compound & space group & case & method & remark & result \\
\hline
VTaN & P4/nmm & - & DFT (r2SCAN) & - & density of states within about 0.2 eV of the Fermi energy 0.460 states/eV per atom \\
W4Nb5 & I4/mmm & -1.5% biaxial strain in (001), no Poisson relaxation & OFR2 & - & density of states within about 0.2 eV of the Fermi energy 0.739 states/eV per atom; energy relative to the unstrained structure 13.78 meV/atom; mean in-plane stress σ∥ (positive = tensile) -8.600 GPa \\
MnVZr2Ge2 & P-4m2 & - & DFT-PBEsol & doubtful & density of states within about 0.2 eV of the Fermi energy 0.556 states/eV per atom; spin polarization around the Fermi energy 13.10 %; maximum local spin moment 1.952 μ_B; magnetocrystalline anisotropy per atom (positive favours an easy axis over an easy plane) 0.012 meV/atom; volumetric magnetocrystalline anisotropy Kmc (positive for easy axis, negative for easy plane) 0.122 MJ/m³; M_orb for the most magnetic atomic species 0.019 μ_B \\
Al2V6C & Immm & - & DFT (r2SCAN) & - & density of states within about 0.2 eV of the Fermi energy 0.605 states/eV per atom \\
InPd2Hf & P4/mmm & under biaxial strain of +1.6% in the (001) plane & optB88-vdW & - & density of states within about 0.2 eV of the Fermi energy 0.527 states/eV per atom; average band velocity magnitude at EF 4.042 10⁵ m/s; energy relative to the unstrained structure 4.619 meV/atom; mean in-plane stress σ∥ (positive = tensile) 2.448 GPa \\
Re3S4Se2 & P3m1 & - & LAK & - & density of states within about 0.2 eV of the Fermi energy 0.896 states/eV per atom \\
Al4Cu2Rh & Cmmm & - & DFT (LDA) & - & density of states within about 0.2 eV of the Fermi energy 0.243 states/eV per atom \\
CuScGe & P63/mmc & - & PBEsol+SOC & - & density of states within about 0.2 eV of the Fermi energy 0.430 states/eV per atom \\